First-principles data

When CdS:Ga (wurtzite, P6₃mc) with Ga replacing 1.39% of the Cd atoms (2.8×10²⁰ cm⁻³) (neutral impurity under periodic boundary conditions, site-symmetry group 3m, cell constrained to the undoped r2SCAN+rVV10 lattice) is calculated with DFT-r2SCAN (remark: not checked against measurements), the average Ga nearest-neighbor distance is 2.319 Å, the distance from Ga to its closest neighboring atom is 2.318 Å, the largest distance from Ga to a nearest neighbor is 2.321 Å, the off-site displacement of the gallium atom is 0.00 Å and the average nearest-neighbor distance of the replaced atom in the undoped crystal is 2.534 Å. When an O atom (bonded to 2 Ga and 2 Zn; to 2 Ga and 1 Zn without the defect; 3.35 Å from the defect) at interstitial H (charge -1; as a hydroxyl; nearest metals Zn at 2.3 Å, Zn at 2.5 Å, Zn at 2.5 Å, Zn at 2.6 Å and Ga at 2.9 Å) in amorphous In-Ga-Zn oxide (In:Ga:Zn = 1:1:4) is calculated with DFT-r2SCAN (remark: such values missed their lab check; a learned potential made the glass; it may ionize in a larger cell; metals trap two of the electrons, and in HSE06 such forms are almost never as stable as charge +1; includes a lasting rearrangement of the glass), the ¹⁷O quadrupolar coupling constant C_Q is 4.55 MHz and the quadrupolar asymmetry is 0.57. When a surface Pt atom (bonded to 9 Pt, and to C of the adsorbate; 0.2 Å above the adsorbate-free surface's top heavy atom; Pt-Pt 2.73 to 2.96 Å, Pt-adsorbate C 2.05 Å; one of 4 alike) beside reacted Mo(CO)6 (split into C5MoO5 (on Pt) and CO (on Pt)) on bare Pt(111) surface (θ = 0.94 nm⁻²) is calculated with RPBE ΔSCF on r2SCAN+rVV10 geometries (remark: its lab check passed, but had no case like this; other products may be lower), the Pt 4f7/2 BE (vs. EF, one-point calibration to experiment) is 71.21 eV and the Pt 4f7/2 core-level shift with respect to the substrate line is 0.15 eV. We ran rev-vdW-DF2 on a bilayer of WSiGeN4 (N-Si-N-W-N-Ge-N from the bottom) on MoSi2N4 in AbBcBbA CbBaBbC stacking (sites lettered from the bottom, anions in capitals, strained to a common lattice) (remark: not checked against measurements) and found that its valence band edge Ev relative to the vacuum above the top surface is -5.846 eV and its vacuum-aligned CBM (top-side vacuum reference) is -4.495 eV.